Computed values

Calculations on barium-site cesium (CsBa) in Ba4O3 (No. 215) (1 in 16) with r²SCAN yield a unit-cell edge length a of 6.079 Å, an avg. dopant–NN distance (3 neighbors) of 2.987 Å and a lattice volume change on a per-atom basis of 0.877 %.